DFT results

At the WC level, hexagonal H<sub>3</sub>O<sub>3</sub>Y (P6<sub>3</sub>/m, hexagonal) (remark: doubtful: it includes the strain energy of another functional's geometry) shows a formation energy from the elements of -2.02 eV per atom. Experiment gives it a formation enthalpy of -337.6 kcal/mol, or -2.091 eV/atom (298 K).
According to r2SCAN meta-GGA, CuPd<sub>2</sub>V (P4/mmm, tetragonal) has a formation energy from the elements of -0.19 eV per atom.
At the r2SCAN meta-GGA level, a freestanding sheet of NbSe<sub>5</sub> (Cmcm, orthorhombic) (1-layer slab) (remark: doubtful: it includes the strain energy of another functional's geometry) shows a formation energy from the elements of -0.46 eV per atom.
At the HSE06 hybrid DFT level, Sc2CuAl (P4/mmm) shows a formation energy from the elements of -0.41 eV per atom.
According to PET-OMat-S (machine-learned potential), FeSn<sub>2</sub>Y<sub>6</sub> (P-62m, hexagonal) has a formation energy from the elements of -0.42 eV per atom.
According to SG4, GeS<sub>3</sub>Sc<sub>5</sub>Se<sub>2</sub> (C2/m, monoclinic) (remark: doubtful: it includes the strain energy of another functional's geometry) has a formation energy from the elements of -1.67 eV per atom.
At the vdW-DF2 level, N<sub>2</sub>OTaY (Ima2, orthorhombic) shows a formation energy from the elements of -2.13 eV per atom.
According to MACE-MPA-0 (machine-learned potential), HgZn2Te3 (Imm2) has a formation energy from the elements of -0.39 eV per atom.
At the HSE06 hybrid DFT level, Cs2Mg2Zn6As3P3 (C2) (remark: doubtful: it includes the strain energy of another functional's geometry) shows a formation energy from the elements of -0.49 eV per atom.
According to r2SCAN meta-GGA, monoclinic Sr$_4$SbAsBr$_2$ (P2$_1$/m, #11) has a formation energy from the elements of -1.82 eV per atom.
According to r2SCAN meta-GGA, AlN<sub>7</sub>Sc<sub>6</sub> (Immm, orthorhombic) has a formation energy from the elements of -2.03 eV per atom.
According to HSE06 hybrid DFT, lithium metaplumbate (C2/c, monoclinic) has a formation energy from the elements of -1.42 eV per atom.
According to DFT (PBEsol), cesium strontium chloride (P4/mbm, tetragonal) has a formation energy from the elements of -2.36 eV per atom.
At the PBEsol+D3(BJ) level, Ag<sub>2</sub>HgI<sub>2</sub>S (Cmc2<sub>1</sub>, orthorhombic) (remark: doubtful: it includes the strain energy of another functional's geometry) shows a formation energy from the elements of -0.33 eV per atom.
At the vdW-DF3-opt1 level, Mo<sub>5</sub>V<sub>2</sub> (C2/m, monoclinic) (remark: doubtful: it includes the strain energy of another functional's geometry) shows a formation energy from the elements of -0.11 eV per atom.
According to SevenNet-0+D3(BJ) (machine-learned potential), a freestanding sheet of C<sub>2</sub>CaF<sub>6</sub>O<sub>6</sub>S<sub>2</sub> (R-3, rhombohedral) (1-layer slab) has a formation energy from the elements of -1.74 eV per atom.
According to HSE06 hybrid DFT, FeHf<sub>3</sub>Sn<sub>2</sub>Zr<sub>3</sub> (P-62m, hexagonal) has a formation energy from the elements of -0.24 eV per atom.
At the vdW-DF3-opt2 level, Cu<sub>2</sub>GeSe<sub>2</sub>Te<sub>2</sub>Zn (Fmm2, orthorhombic) (remark: doubtful: it includes the strain energy of another functional's geometry) shows a formation energy from the elements of -0.20 eV per atom.
According to r²SCAN+rVV10, LaSc<sub>6</sub>Y (P-6m2, hexagonal) has a formation energy from the elements of 0.04 eV per atom.
At the DFT (PBEsol) level, O<sub>8</sub>ScTa<sub>2</sub>Y (P2, monoclinic) shows a formation energy from the elements of -3.31 eV per atom.
At the DFT (PBEsol) level, AgAl<sub>2</sub>CuS<sub>4</sub> (I-42m, tetragonal) shows a formation energy from the elements of -0.78 eV per atom.
At the DFT (PBEsol) level, BaClO<sub>2</sub>Sb (Cmcm, orthorhombic) shows a formation energy from the elements of -2.17 eV per atom.
According to DFT-LDA, barium iron niobate (Fm-3m, cubic) (remark: not the ground state; doubtful: it includes the strain energy of another functional's geometry) has a formation energy from the elements of -3.00 eV per atom.
According to HSE06 hybrid DFT, AuCuSi (F-43m, cubic) (remark: doubtful: it includes the strain energy of another functional's geometry) has a formation energy from the elements of 0.06 eV per atom.